Compound	Symmetry	System	Method	Result
LaPtSn	P-6m2, #187	under biaxial strain of -3.6% in the (11-20) plane	r²SCAN+rVV10	electronic density of states near the Fermi level (within about 0.2 eV) 0.372 states/eV per atom; average band velocity magnitude at E<sub>F</sub> 5.210 10⁵ m/s; average in-plane stress (tensile positive) -4.793 GPa
NaCl-type GaTe	-	-	LDA	electronic density of states near the Fermi level (within about 0.2 eV) 0.374 states/eV per atom; average band velocity magnitude at E<sub>F</sub> 12.08 10⁵ m/s
Dy<sub>2</sub>CN<sub>2</sub>O<sub>2</sub>	P-3m1, #164	using the La<sub>2</sub>CN<sub>2</sub>O<sub>2</sub> cell parameters	PBEsol+SOC	electronic density of states near the Fermi level (within about 0.2 eV) 2.000 states/eV per atom; largest single-site spin moment (m<sub>max</sub>) 4.720 Bohr magnetons; maximum on-site orbital magnetic moment (absolute value) 2.655 Bohr magnetons
Ag<sub>5</sub>In	P-6m2, #187	-	optB86b-vdW	electronic density of states near the Fermi level (within about 0.2 eV) 0.277 states/eV per atom